Simulation summary

transition-state theory on r2SCAN+rVV10 (no better than guessing on published processes) predicts that the initial uptake of MoOF4 after the inhibitor aniline (100 Pa; a layer with a one-molecule gap in each cell wherever it stays) on Mo(110) (bare) against a-Si3N4 terminated by NH2 at 4.3 per nm² and NH at 4.3 per nm² (precursor at 10 Pa) (remark: this method missed its lab check on sticking probabilities; first steps on ideal surfaces, not a film's selectivity; one patch of a glass that a learned potential made; the slab has a lower form; this approach missed its lab check on selectivity; uptake on Mo(110) may be too high) has a log10 of the ratio of the uptake rate on Mo(110) to that on Si3N4 at 250 °C of 0.0, a log10 of the ratio of the uptake rate on Mo(110) to that on Si3N4 at 400 °C of 0.0 and a log10 of the ratio of the uptake rate on Mo(110) to that on Si3N4 at 550 °C of 0.1.